Simulation summary

| crystal | space group | functional | formation energy [eV/atom] |
|---|---|---|---|
| trigonal lead disulfide (PbS2) | P-3m1 | r2SCAN | -0.07 |